Computed values

At the r2SCAN+rVV10 with HSE06 band edges level, the PbSe(100)/BaS(100) interface shows a band offset VBM(PbSe) − VBM(BaS) of 1.57 eV and a band offset CBM(PbSe) − CBM(BaS) of -1.18 eV.

According to r2SCAN+rVV10, P63/mmc Ru(10-11) on P63mc AlN(11-20) (remark: this method failed a lab check: work of separation) has a work of separation per unit area of 2.75 J m-2.

At the r2SCAN+rVV10 level, Cmcm ZrGe2(001) on I-42d AgAlTe2(110), fit 3 (remark: this method failed a lab check: work of separation) shows a work of separation per unit area of 0.748 J m-2.

According to r2SCAN+rVV10, Ba2ZnO3(001) with a Mg(0001) overlayer, coincidence cell 2 has a shortest interatomic distance across the interface of 1.98 Å and an interface dipole Δ of 2.63 eV.

According to r2SCAN+rVV10, PdS(101) with a CdTe(110) overlayer has a work of separation per unit area of 1.02 J m-2, a shortest interatomic distance across the interface of 2.57 Å and an interface dipole Δ of -0.627 eV.

According to r2SCAN+rVV10, Ni(001)/SrO(001) has an interlayer distance at the interface of 2.36 Å.

According to derived from HSE06 and from an estimate of the branch point (r2SCAN), CdGeN2 [Pna2_1, #33] has a shifted charge neutrality level (CNL) relative to the CBM of -0.022 eV.

At the r2SCAN+rVV10 level, Ir2P(100) with an Ir(100) overlayer shows a work of separation per unit area of 6.81 J m-2, a shortest interatomic distance across the interface of 2.72 Å and a ΔΦ (Ir relative to Ir2P) of 0.560 eV.